First-principles data

formula & system & method & remark & result \\
\hline
isolated neutral Ne–Cs diatomic system & lowest electronic state found, classical scattering by the repulsive part of the potential, by centre-of-mass energy & scalar-relativistic MP2 & not checked against measurements & momentum-transfer cross section (at 100 eV) 3.63 Å²; momentum-transfer cross section (at 300 eV) 2.16 Å²; momentum-transfer cross section (at 1000 eV) 1.07 Å² \\
isolated neutral Li–Mo diatomic system & lowest electronic state found, classical scattering by the repulsive part of the potential, by centre-of-mass energy & scalar-relativistic CCSD(T) & not checked against measurements; less sure, as one determinant describes the pair poorly & momentum-transfer cross section (at 100 eV) 1.97 Å²; momentum-transfer cross section (at 300 eV) 1.02 Å²; momentum-transfer cross section (at 1000 eV) 0.441 Å²; momentum-transfer cross section (at 3000 eV) 0.167 Å² \\
an isolated pair of neutral Cs and Bi atoms & lowest electronic state found, classical scattering by the repulsive part of the potential, by centre-of-mass energy & scalar-relativistic ωB97M-V & not checked against measurements & momentum-transfer cross section (at 100 eV) 6.71 Å²; momentum-transfer cross section (at 300 eV) 4.24 Å²; momentum-transfer cross section (at 1000 eV) 2.42 Å²; momentum-transfer cross section (at 3000 eV) 1.34 Å² \\
isolated neutral Mo–Cd diatomic system & lowest electronic state found, classical scattering by the repulsive part of the potential, by centre-of-mass energy & scalar-relativistic ωB97M-V & not checked against measurements & momentum-transfer cross section (at 100 eV) 5.12 Å²; momentum-transfer cross section (at 300 eV) 3.20 Å²; momentum-transfer cross section (at 1000 eV) 1.83 Å²; momentum-transfer cross section (at 3000 eV) 0.995 Å² \\
an isolated pair of neutral Ag and Hf atoms & lowest electronic state found, classical scattering by the repulsive part of the potential, by centre-of-mass energy & scalar-relativistic ωB97M-V & not checked against measurements & momentum-transfer cross section (at 100 eV) 5.05 Å²; momentum-transfer cross section (at 300 eV) 3.31 Å²; momentum-transfer cross section (at 1000 eV) 1.95 Å²; momentum-transfer cross section (at 3000 eV) 1.11 Å² \\
an isolated pair of neutral Cl and Bi atoms & lowest electronic state found, classical scattering by the repulsive part of the potential, by centre-of-mass energy & scalar-relativistic r²SCAN & not checked against measurements & momentum-transfer cross section (at 100 eV) 4.84 Å²; momentum-transfer cross section (at 300 eV) 2.93 Å²; momentum-transfer cross section (at 1000 eV) 1.55 Å²; momentum-transfer cross section (at 3000 eV) 0.787 Å² \\
isolated neutral Kr–Nb diatomic system & lowest electronic state found, classical scattering by the repulsive part of the potential, by centre-of-mass energy & scalar-relativistic PBE0 & not checked against measurements & momentum-transfer cross section (at 100 eV) 4.98 Å²; momentum-transfer cross section (at 300 eV) 3.05 Å²; momentum-transfer cross section (at 1000 eV) 1.59 Å²; momentum-transfer cross section (at 3000 eV) 0.834 Å² \\
an isolated pair of neutral Ag and Os atoms & lowest electronic state found, classical scattering by the repulsive part of the potential, by centre-of-mass energy & scalar-relativistic CCSD(T) & not checked against measurements & momentum-transfer cross section (at 100 eV) 5.23 Å² \\
an isolated pair of neutral Cd and Hg atoms & lowest electronic state found, classical scattering by the repulsive part of the potential, by centre-of-mass energy & scalar-relativistic LDA & not checked against measurements & momentum-transfer cross section (at 100 eV) 5.82 Å²; momentum-transfer cross section (at 300 eV) 3.79 Å²; momentum-transfer cross section (at 1000 eV) 2.17 Å²; momentum-transfer cross section (at 3000 eV) 1.22 Å² \\
an isolated pair of neutral C and Se atoms & lowest electronic state found, classical scattering by the repulsive part of the potential, by centre-of-mass energy & scalar-relativistic Hartree-Fock & not checked against measurements & momentum-transfer cross section (at 100 eV) 2.42 Å²; momentum-transfer cross section (at 300 eV) 1.32 Å²; momentum-transfer cross section (at 1000 eV) 0.595 Å²; momentum-transfer cross section (at 3000 eV) 0.251 Å² \\
isolated neutral Tc–Ag diatomic system & lowest electronic state found, classical scattering by the repulsive part of the potential, by centre-of-mass energy & scalar-relativistic r²SCAN & not checked against measurements & momentum-transfer cross section (at 100 eV) 4.85 Å²; momentum-transfer cross section (at 300 eV) 3.12 Å²; momentum-transfer cross section (at 1000 eV) 1.82 Å²; momentum-transfer cross section (at 3000 eV) 0.994 Å² \\
an isolated pair of neutral S and I atoms & lowest electronic state found, classical scattering by the repulsive part of the potential, by centre-of-mass energy & scalar-relativistic Hartree-Fock & not checked against measurements & momentum-transfer cross section (at 100 eV) 4.69 Å²; momentum-transfer cross section (at 300 eV) 2.74 Å²; momentum-transfer cross section (at 1000 eV) 1.37 Å²; momentum-transfer cross section (at 3000 eV) 0.653 Å² \\
an isolated pair of neutral Y and Sn atoms & lowest electronic state found, classical scattering by the repulsive part of the potential, by centre-of-mass energy & scalar-relativistic CCSD(T) & not checked against measurements & momentum-transfer cross section (at 100 eV) 5.43 Å²; momentum-transfer cross section (at 300 eV) 3.34 Å²; momentum-transfer cross section (at 1000 eV) 1.85 Å²; momentum-transfer cross section (at 3000 eV) 0.982 Å² \\
isolated neutral Ca–Au diatomic system & lowest electronic state found, classical scattering by the repulsive part of the potential, by centre-of-mass energy & scalar-relativistic LDA & not checked against measurements & momentum-transfer cross section (at 100 eV) 4.34 Å²; momentum-transfer cross section (at 300 eV) 2.75 Å²; momentum-transfer cross section (at 1000 eV) 1.54 Å²; momentum-transfer cross section (at 3000 eV) 0.810 Å² \\
isolated neutral S–In diatomic system & lowest electronic state found, classical scattering by the repulsive part of the potential, by centre-of-mass energy & scalar-relativistic r²SCAN & not checked against measurements & momentum-transfer cross section (at 100 eV) 3.99 Å²; momentum-transfer cross section (at 300 eV) 2.43 Å²; momentum-transfer cross section (at 1000 eV) 1.29 Å² \\
isolated neutral S–Cu diatomic system & lowest electronic state found, classical scattering by the repulsive part of the potential, by centre-of-mass energy & scalar-relativistic LDA & not checked against measurements & momentum-transfer cross section (at 100 eV) 2.88 Å²; momentum-transfer cross section (at 300 eV) 1.76 Å²; momentum-transfer cross section (at 1000 eV) 0.934 Å²; momentum-transfer cross section (at 3000 eV) 0.441 Å² \\
isolated neutral Cl–Cs diatomic system & lowest electronic state found, classical scattering by the repulsive part of the potential, by centre-of-mass energy & scalar-relativistic LDA & not checked against measurements & momentum-transfer cross section (at 100 eV) 4.89 Å²; momentum-transfer cross section (at 300 eV) 2.88 Å²; momentum-transfer cross section (at 1000 eV) 1.40 Å²; momentum-transfer cross section (at 3000 eV) 0.676 Å² \\
isolated neutral C–Mn diatomic system & lowest electronic state found, classical scattering by the repulsive part of the potential, by centre-of-mass energy & scalar-relativistic MP2 & not checked against measurements; far from CCSD(T), as second order isn't enough & momentum-transfer cross section (at 100 eV) 1.80 Å²; momentum-transfer cross section (at 300 eV) 1.06 Å²; momentum-transfer cross section (at 1000 eV) 0.486 Å²; momentum-transfer cross section (at 3000 eV) 0.197 Å² \\
isolated neutral Na–I diatomic system & lowest electronic state found, classical scattering by the repulsive part of the potential, by centre-of-mass energy & scalar-relativistic LDA & not checked against measurements & momentum-transfer cross section (at 100 eV) 3.67 Å²; momentum-transfer cross section (at 300 eV) 2.21 Å²; momentum-transfer cross section (at 1000 eV) 1.11 Å²; momentum-transfer cross section (at 3000 eV) 0.519 Å² \\
isolated neutral Ne–Mn diatomic system & lowest electronic state found, classical scattering by the repulsive part of the potential, by centre-of-mass energy & scalar-relativistic LDA & not checked against measurements & momentum-transfer cross section (at 100 eV) 2.52 Å²; momentum-transfer cross section (at 300 eV) 1.36 Å²; momentum-transfer cross section (at 1000 eV) 0.653 Å²; momentum-transfer cross section (at 3000 eV) 0.295 Å² \\
isolated neutral Sc–La diatomic system & lowest electronic state found, classical scattering by the repulsive part of the potential, by centre-of-mass energy & scalar-relativistic ωB97M-V & not checked against measurements & momentum-transfer cross section (at 100 eV) 4.69 Å²; momentum-transfer cross section (at 300 eV) 2.86 Å²; momentum-transfer cross section (at 1000 eV) 1.46 Å²; momentum-transfer cross section (at 3000 eV) 0.753 Å² \\
isolated neutral Cl–V diatomic system & lowest electronic state found, classical scattering by the repulsive part of the potential, by centre-of-mass energy & scalar-relativistic PBE0 & not checked against measurements & momentum-transfer cross section (at 100 eV) 3.19 Å²; momentum-transfer cross section (at 300 eV) 1.89 Å²; momentum-transfer cross section (at 1000 eV) 0.918 Å²; momentum-transfer cross section (at 3000 eV) 0.414 Å² \\
isolated neutral Sn–Bi diatomic system & lowest electronic state found, classical scattering by the repulsive part of the potential, by centre-of-mass energy & scalar-relativistic r²SCAN & not checked against measurements & momentum-transfer cross section (at 100 eV) 5.99 Å²; momentum-transfer cross section (at 300 eV) 3.98 Å²; momentum-transfer cross section (at 1000 eV) 2.33 Å²; momentum-transfer cross section (at 3000 eV) 1.30 Å² \\
isolated neutral Ar–Sc diatomic system & lowest electronic state found, classical scattering by the repulsive part of the potential, by centre-of-mass energy & scalar-relativistic CCSD(T) & not checked against measurements & momentum-transfer cross section (at 100 eV) 3.62 Å²; momentum-transfer cross section (at 300 eV) 2.01 Å²; momentum-transfer cross section (at 1000 eV) 0.940 Å²; momentum-transfer cross section (at 3000 eV) 0.413 Å² \\
an isolated pair of neutral Sb and Lu atoms & lowest electronic state found, classical scattering by the repulsive part of the potential, by centre-of-mass energy & scalar-relativistic MP2 & not checked against measurements & momentum-transfer cross section (at 100 eV) 5.56 Å² \\
isolated neutral H–Pb diatomic system & lowest electronic state found, classical scattering by the repulsive part of the potential, by centre-of-mass energy & scalar-relativistic r²SCAN & not checked against measurements & momentum-transfer cross section (at 100 eV) 1.30 Å²; momentum-transfer cross section (at 300 eV) 0.634 Å²; momentum-transfer cross section (at 1000 eV) 0.246 Å²; momentum-transfer cross section (at 3000 eV) 0.0897 Å² \\
isolated neutral Li–Cl diatomic system & lowest electronic state found, classical scattering by the repulsive part of the potential, by centre-of-mass energy & scalar-relativistic LDA & not checked against measurements & momentum-transfer cross section (at 100 eV) 1.47 Å²; momentum-transfer cross section (at 300 eV) 0.687 Å²; momentum-transfer cross section (at 1000 eV) 0.258 Å²; momentum-transfer cross section (at 3000 eV) 0.0813 Å² \\
isolated neutral P–La diatomic system & lowest electronic state found, classical scattering by the repulsive part of the potential, by centre-of-mass energy & scalar-relativistic CCSD(T) & not checked against measurements; less sure, as one determinant describes the pair poorly & momentum-transfer cross section (at 100 eV) 4.67 Å²; momentum-transfer cross section (at 300 eV) 2.74 Å²; momentum-transfer cross section (at 1000 eV) 1.33 Å² \\
isolated neutral H–La diatomic system & lowest electronic state found, classical scattering by the repulsive part of the potential, by centre-of-mass energy & scalar-relativistic r²SCAN & not checked against measurements & momentum-transfer cross section (at 100 eV) 1.35 Å²; momentum-transfer cross section (at 300 eV) 0.617 Å²; momentum-transfer cross section (at 1000 eV) 0.224 Å²; momentum-transfer cross section (at 3000 eV) 0.0738 Å² \\
an isolated pair of neutral He and Os atoms & lowest electronic state found, classical scattering by the repulsive part of the potential, by centre-of-mass energy & scalar-relativistic LDA & not checked against measurements & momentum-transfer cross section (at 100 eV) 1.67 Å²; momentum-transfer cross section (at 300 eV) 0.902 Å²; momentum-transfer cross section (at 1000 eV) 0.395 Å²; momentum-transfer cross section (at 3000 eV) 0.159 Å² \\
an isolated pair of neutral K and Br atoms & lowest electronic state found, classical scattering by the repulsive part of the potential, by centre-of-mass energy & scalar-relativistic PBE0 & not checked against measurements & momentum-transfer cross section (at 100 eV) 4.23 Å²; momentum-transfer cross section (at 300 eV) 2.44 Å²; momentum-transfer cross section (at 1000 eV) 1.17 Å²; momentum-transfer cross section (at 3000 eV) 0.565 Å² \\
isolated neutral W–Os diatomic system & lowest electronic state found, classical scattering by the repulsive part of the potential, by centre-of-mass energy & scalar-relativistic r²SCAN & not checked against measurements & momentum-transfer cross section (at 100 eV) 5.02 Å²; momentum-transfer cross section (at 300 eV) 3.49 Å²; momentum-transfer cross section (at 1000 eV) 2.15 Å²; momentum-transfer cross section (at 3000 eV) 1.28 Å² \\